LaSc$_{2}$Al$_{3}$ (P4/mmm)
functional: r²SCAN+SOC
remark: doubtful: it includes the strain energy of another functional's geometry
E$_{f}$: -0.45 eV per atom

AlSbO$_{4}$ (P2$_{1}$/c)
functional: MACE-MPA-0 (machine-learned potential)
E$_{f}$: -2.26 eV per atom

Ba$_{2}$CaB$_{2}$S$_{6}$ (C2/m)
functional: DFT-HSE06
E$_{f}$: -1.53 eV per atom

ordered Sn$_{0.25}$Ge$_{0.375}$Si$_{0.375}$ (R3m)
functional: DFT (LDA)
remark: doubtful: it includes the strain energy of another functional's geometry
E$_{f}$: 0.10 eV per atom